1. IrNiLiF6 in P4_2nm: r2SCAN+U asymmetry parameter η of the Li EFG tensor 0.35, asymmetry parameter η of the Ni EFG tensor 0.40
2. AuPd6Ba2Si in C2/m: r²SCAN asymmetry parameter η of the Ba EFG tensor 0.27, electric field gradient (EFG) V_zz at gold nuclei -37.3 ×10²¹ V/m², asymmetry parameter η of the Au EFG tensor 0.25
3. SnAuAgSe4 in Imma: r2SCAN+rVV10 asymmetry parameter η of the Ag EFG tensor 0.05, electric field gradient (EFG) V_zz at gold nuclei 6.47 ×10²¹ V/m², asymmetry parameter η of the Au EFG tensor 0.36, magnitude of e²qQ/h at the Au site 85.6 MHz, highest nuclear quadrupole resonance frequency of gold 43.7 MHz
4. LaPtAg2 in Cmcm: r²SCAN asymmetry parameter η of the La EFG tensor 0.36, electric field gradient (EFG) V_zz at platinum nuclei 29.9 ×10²¹ V/m², asymmetry parameter η of the Pt EFG tensor 0.31
5. AuAg2MgBa in Imm2: r²SCAN asymmetry parameter η of the Mg EFG tensor 0.07
6. Ir3Rh2Co2 in C2/m: r²SCAN asymmetry parameter η of the Co EFG tensor 0.56
7. Pt4PdW in Pmmm: r²SCAN asymmetry parameter η of the W EFG tensor 0.57, electric field gradient (EFG) V_zz at palladium nuclei -0.38 ×10²¹ V/m², magnitude of e²qQ/h at the Pd site 6.07 MHz, highest nuclear quadrupole resonance frequency of palladium 1.65 MHz
8. PtCoY2 in Pmc2_1: r²SCAN asymmetry parameter η of the Co EFG tensor 0.03, electric field gradient (EFG) V_zz at platinum nuclei 21.9 ×10²¹ V/m², asymmetry parameter η of the Pt EFG tensor 0.54
9. OsNpCsO6 in Imma: r²SCAN asymmetry parameter η of the Cs EFG tensor 0.63, electric field gradient (EFG) V_zz at osmium nuclei -17.4 ×10²¹ V/m², asymmetry parameter η of the Os EFG tensor 0.17
10. ordered SrPt3Sn0.5Si0.5 in C2/m: r²SCAN asymmetry parameter η of the Si EFG tensor 0.08
11. In3Au2Hf3 in P-62m: r²SCAN asymmetry parameter η of the Hf EFG tensor 0.63, highest nuclear quadrupole resonance frequency of hafnium 344 MHz, electric field gradient (EFG) V_zz at gold nuclei 1.79 ×10²¹ V/m², asymmetry parameter η of the Au EFG tensor 0.00
12. Sr2AuGeSi2 in Fmmm: r²SCAN asymmetry parameter η of the Si EFG tensor 0.25
13. OsRuEuP2 in I-4m2: r²SCAN asymmetry parameter η of the P EFG tensor 0.14
14. NbFeCoIr in Pmmm: r²SCAN asymmetry parameter η of the Co EFG tensor 0.00, electric field gradient (EFG) V_zz at iridium nuclei -8.22 ×10²¹ V/m², asymmetry parameter η of the Ir EFG tensor 0.41
15. AgSrSb in P-62m: r2SCAN+rVV10 asymmetry parameter η of the Ag EFG tensor 0.15
16. Ir2NiO6 in P4_2/mnm: r2SCAN+U asymmetry parameter η of the Ni EFG tensor 0.13, electric field gradient (EFG) V_zz at iridium nuclei -20.8 ×10²¹ V/m², asymmetry parameter η of the Ir EFG tensor 0.27
17. ZrIn3Sc3Se8 in R-3m: r2SCAN+rVV10 asymmetry parameter η of the In EFG tensor 0.11
18. Ba2Pt4AgZn3 in P-4m2: r²SCAN asymmetry parameter η of the Ba EFG tensor 0.57, electric field gradient (EFG) V_zz at silver nuclei 0.28 ×10²¹ V/m²
19. BaCa2Zn in P4/mmm: r²SCAN asymmetry parameter η of the Zn EFG tensor 0.00, magnitude of e²qQ/h at the Zn site 1.77 MHz, highest nuclear quadrupole resonance frequency of zinc 0.530 MHz
20. Pd5CuAu6 in Cmmm: r²SCAN asymmetry parameter η of the Cu EFG tensor 0.11
21. ZnPt5Ni2 in Pbam: r²SCAN asymmetry parameter η of the Ni EFG tensor 0.67
22. Y3Au4Sn2Si2 in Immm: r²SCAN asymmetry parameter η of the Si EFG tensor 0.81
23. AuPdRhLa2 in P2_1/m: r²SCAN asymmetry parameter η of the Pd EFG tensor 0.03
24. IrRhCaO6 in P-31c: r²SCAN asymmetry parameter η of the Rh EFG tensor 0.12
25. Pd2Pt8Ge in C2/m: r²SCAN asymmetry parameter η of the Pd EFG tensor 0.18
26. LaHgSi in Cmcm: r²SCAN asymmetry parameter η of the La EFG tensor 0.40, electric field gradient (EFG) V_zz at mercury nuclei -1.56 ×10²¹ V/m², asymmetry parameter η of the Hg EFG tensor 0.62
27. Pt6IrMn in C2/m: r²SCAN asymmetry parameter η of the Mn EFG tensor 0.51, electric field gradient (EFG) V_zz at iridium nuclei -2.95 ×10²¹ V/m², asymmetry parameter η of the Ir EFG tensor 0.53
28. Au2RhTa in Pmma: r²SCAN asymmetry parameter η of the Ta EFG tensor 0.79
29. NiAu2GaO6 in C2/c: r2SCAN+U asymmetry parameter η of the Ni EFG tensor 0.24, electric field gradient (EFG) V_zz at gold nuclei 11.5 ×10²¹ V/m², asymmetry parameter η of the Au EFG tensor 0.72
30. Nb14WIr in Cmmm: r²SCAN asymmetry parameter η of the W EFG tensor 0.26, electric field gradient (EFG) V_zz at iridium nuclei -4.53 ×10²¹ V/m², asymmetry parameter η of the Ir EFG tensor 0.27, magnitude of e²qQ/h at the Ir site 89.3 MHz, highest nuclear quadrupole resonance frequency of iridium 45.2 MHz
31. Al3Pt2Hf in Pmc2_1: r²SCAN asymmetry parameter η of the Hf EFG tensor 0.17
32. Au2RhNb2 in Immm: r²SCAN asymmetry parameter η of the Nb EFG tensor 0.25